First-principles data

At the ωB97M-V/SMD//B3LYP-D4 level, the aqueous cleavage of the Si-N bond of Si(OH)-NH at a corner of the cage Si4(NH)6, whose other corners bear H (a cluster model of silicon nitride) by water (helped by H3PO4) (3 further explicit waters, etchant at 1 mol/L, associative path) (remark: this method missed its lab check; in ωB97M-V/SMD it lies below a neighboring minimum, so is no barrier from that side) shows a G_rel of the 6th TS (Si–N bond scission, T = 25 °C, zero at separated reactants) of -15.9 kJ mol⁻¹.

According to PBE0-D3(BJ)/SMD//B3LYP-D4, the aqueous cleavage of the Si-N bond of Si(NH2)3-NHSi(NH2)3 (a cluster model of silicon nitride) by HF with H3O⁺ (3 further explicit waters, etchant at 1 mol/L, its parts already together, associative path) (remark: this method missed its lab check; in ωB97M-V/SMD it lies below a neighboring minimum, so is no barrier from that side) has a Gibbs energy of the sixth transition state relative to the separated reactants (H transfer, 25 °C) of -133.1 kJ/mol.

According to ωB97M-V/C-PCM//B3LYP-D4, the Si–N bond-breaking reaction between NH₂O⁻ and a cluster mimicking silicon nitride (SiF₃-N(SiH₃)₂) under aqueous conditions (3 extra explicit H2O, [etchant] = 1 M, associative pathway) (remark: this method missed its lab check; in ωB97M-V/SMD it lies below a neighboring minimum, so is no barrier from that side) has a G_rel of the 6th TS (Si–N bond scission, T = 25 °C, zero at separated reactants) of -74.4 kJ mol⁻¹.

At the r2SCAN-D4/SMD//B3LYP-D4 level, H₂SO₄-promoted Si–N hydrolysis of the silicon nitride model cluster Si(NHSiH₃)₂F-NHSiH₃ in water (reactants plus 3 explicit H2O, preformed etchant complex conc. 1 M, associative mechanism) (remark: this method missed its lab check) shows a G_rel of the 6th TS (Si–N bond scission, T = 25 °C, zero at separated reactants) of 19.0 kJ mol⁻¹ and a Gibbs free energy change from the separated reactants to the product complex at 25 °C of -44.8 kJ mol⁻¹.

At the r2SCAN-D4/SMD//B3LYP-D4 level, H₂SO₄-promoted Si–N hydrolysis of the silicon nitride model cluster SiF₃-NHSiH₃ in water (reactants plus 3 explicit H2O, preformed etchant complex conc. 1 M, associative mechanism) (remark: this method missed its lab check; no saddle was found, so a constrained structure stands in for it) shows a G_rel of the 6th TS (Si–N bond scission, T = 25 °C, zero at separated reactants) of 11.1 kJ mol⁻¹.

According to r2SCAN-D4/SMD//B3LYP-D4, aqueous acid attack by H₃O⁺ on cluster-modeled SiCN (Si(NH₂)₃-NHSi(CH₃)₃) with hydrolytic Si-N bond rupture (3 extra explicit H2O, [etchant] = 1 M, associative pathway) (remark: this method missed its lab check; the vibrations don't confirm a saddle) has a G_rel of the 6th TS (Si–N bond scission, T = 25 °C, zero at separated reactants) of -44.5 kJ mol⁻¹.

According to r2SCAN-D4/SMD//B3LYP-D4, the nucleophilic cleavage by F⁻ of the Si–N bond in the Si(NH₂)₂F-NHSiH₃ cluster model of Si3N4 in aqueous media (6 extra explicit H2O, [etchant] = 1 M, associative pathway) (remark: this method missed its lab check; in ωB97M-V/SMD it lies below a neighboring minimum, so is no barrier from that side) has a Gibbs energy of the sixth transition state relative to the separated reactants (H transfer, 25 °C) of -18.2 kJ/mol, a Gibbs energy of the seventh transition state relative to the separated reactants (H transfer, 25 °C) of 4.1 kJ/mol and a Gibbs energy of the ninth transition state relative to the separated reactants (Si-N breaks, 25 °C) of 17.2 kJ/mol.